First-principles data

Task: estimate the r2SCAN meta-GGA result for Re3RuY2 (R-3m).
Answer: volume 18 Å³ per atom